LAK run on WTi2Si2Ge4 (space group C2) (remark: doubtful: it includes the strain energy of another functional's geometry) finished: formation energy = -0.2 eV/atom
DFT-PBEsol run on PtSnS4 (space group Imma) finished: formation energy = -0.5 eV/atom
DFT-PBE run on Nb2Zr2Hf2C3N3 (space group Pm) (remark: doubtful: it includes the strain energy of another functional's geometry) finished: formation energy = -1.2 eV/atom
PET-OMat-S (machine-learned potential) run on MgPbSe2 (space group R-3m) finished: formation energy = -0.9 eV/atom
MACE-MPA-0+D3(BJ) (machine-learned potential) run on ordered Sc0.5In0.5N (space group P3m1) finished: formation energy = -0.9 eV/atom
PBE+D3(BJ) run on CuS2 (space group Pnnm) (remark: doubtful: it includes the strain energy of another functional's geometry) finished: formation energy = -0.2 eV/atom
DFT (r2SCAN) run on IrTeSe (space group Cm) finished: formation energy = -0.4 eV/atom
optB88-vdW run on Hf2Sn2Se3S5 (space group Cm) (remark: doubtful: it includes the strain energy of another functional's geometry) finished: formation energy = -1.0 eV/atom
vdW-DF-cx run on AlTlBr4 (space group C2/m), 2D sheet, 1 ML (remark: doubtful: it includes the strain energy of another functional's geometry) finished: formation energy = -1.2 eV/atom
DFT-PBEsol run on RuCaO3 (space group I4/mcm) finished: formation energy = -1.9 eV/atom
DFT-PBEsol run on Ni5Pt3Si8 (space group Pm) (remark: doubtful: it includes the strain energy of another functional's geometry) finished: formation energy = -0.6 eV/atom
DFT-PBE run on Ga2TeS (space group Pmn21) finished: formation energy = -0.4 eV/atom